Calculated properties

formula & symmetry & system & measured & method & remark & formation energy [eV/atom] \\
\hline
Ba$_{2}$SrIn$_{2}$As$_{4}$ & C2/m, No. 12 & - & - & DFT (PBEsol) & - & -0.85 \\
RuCo$_{5}$Al$_{6}$ & Cmmm, No. 65 & - & - & SevenNet-0 (machine-learned potential) & - & -0.64 \\
Mg$_{3}$Hf$_{2}$TiN$_{6}$ & C2/m, No. 12 & - & - & DFT (r2SCAN) & - & -1.62 \\
InSbSTe$_{2}$ & Pm, No. 6 & sheet, thickness 1 layer & - & PET-MAD-S 1.6+D3(BJ) (machine-learned potential) & - & -0.31 \\
potassium monophosphide (KP) & P2$_{1}$2$_{1}$2$_{1}$, No. 19 & - & - & MS-PBEl & doubtful: it includes the strain energy of another functional's geometry & -0.44 \\
Ca$_{2}$AuO$_{2}$Br & R$\bar{3}$m, No. 166 & - & - & WC & doubtful: it includes the strain energy of another functional's geometry & -2.20 \\
Mo3Al2C & P4132 & - & - & PET-OMAD-S (machine-learned potential) & - & -0.21 \\
lithia (Li$_{2}$O) & Fm$\bar{3}$m, No. 225 & - & formation enthalpy = -142.4 kcal/mol (fluorite type, 298 K) & DFT (PBEsol) & - & -1.87 \\